{"formula": "the reaction RuCl2(CO)3* → RuCl(CO)3* + Cl* on Ru(0001) precovered with 11.8 Si per nm²", "case": "1.02 nm² cell", "xc": "r²SCAN+rVV10//rev-vdW-DF2", "remark": "the same calculation in rev-vdW-DF2 missed its lab check on clean surfaces' barriers; the layer has a lower arrangement that the search missed; an earlier saddle may be higher", "energy of the transition state relative to the gas-phase reactant [eV]": -3.97, "energy of the transition state less that on the clean surface, both relative to the gas [eV]": 1.38}
{"formula": "reaction Rh(EtCp)(cod)* → Rh(EtCp)* + cod* on Rh(111) precovered with 7.6 O per nm²", "case": "1.57 nm² cell, cod: 1,5-cyclooctadiene", "xc": "optB88-vdW//rev-vdW-DF2", "remark": "the same calculation in rev-vdW-DF2 missed its lab check on clean surfaces' barriers; the layer has a lower arrangement that the search missed; the search may have missed a lower arrangement of the layer; the path may rise further; only an estimate, as no saddle converged", "energy of the transition state relative to the gas-phase reactant [eV]": -0.35}